Computed values

With HSE06, we obtain for the (0 1 0) facet of As4 Ba3 Mg2 (C2/m) (4.5 Å slab) a calculated smallest direct gap of 1.026 eV.
With r2SCAN+rVV10, we obtain for the (0 0 1) facet of Hf2 Sb1 (I4/mmm) (9.4 Å slab) a density of states within about 0.2 eV of the Fermi level of 1.364 states/eV per atom.
With SevenNet-0+D3(BJ) (machine-learned potential), we obtain for Br1 H1 I1 Y1 (P3̄m1) a bulk modulus of 29 GPa.
With r2SCAN, we obtain for Al4 Pt2 Ru1 (R3̄m) a volume of 15.1 Å³ per atom.
With DSH, we obtain for a Li-for-Si substitution (site 2 of 2) in kyanite (Al₂SiO₅) (1 of 8 replaced) (remark: doubtful) a calculated widest gap near the Fermi level of 4.668 eV. Experiment gives undoped Al2SiO5 (kyanite, P-1) a band gap of 9.4 eV (300 K, normal-incidence specular reflectance).
Calculations on a neutral O monovacancy in Cu7 La1 O12 (Im3̄) (supercell of 40 atoms) with PBEsol yield a density of states within about 0.4 eV of the Fermi level of 0.481 states/eV per atom.
Calculations on the (001) surface of UB12 (Fm-3m) (7.4 Å film) with MS-PBEl (remark: doubtful: it includes the strain energy of another functional's geometry) yield a surface energy of 4.24 J/m².
Calculations on a Nb-for-Rh substitution in L12 TaRh₃ (1 of 24 replaced) with HSE06 (remark: doubtful: it includes the strain energy of another functional's geometry) yield a substitution energy of 1.09 eV.
Calculations on TiNb2 (I4/mmm) with r2SCAN yield a density of states within about 0.4 eV of the Fermi level of 1.528 states/eV per atom.
Calculations on Zn substituting for Cd in BaPt2Cd4 (P42/mnm) (1 in 16) with HSE06 yield a substitution energy of -0.02 eV.
Calculations on CsKS (P4/nmm) with HSEsol yield a calculated smallest direct gap of 3.147 eV and a hole mass (harmonic mean over directions) of 1.766 m_e.
With PBEsol, we obtain for ordered Ti₃Mo₁.₅W₀.₅Rh (I4mm) a density of states within about 0.4 eV of the Fermi level of 0.977 states/eV per atom and an energy of mixing from Ti3Mo2Rh and Ti3W2Rh in the P4/mmm structure of 1.062 meV/atom.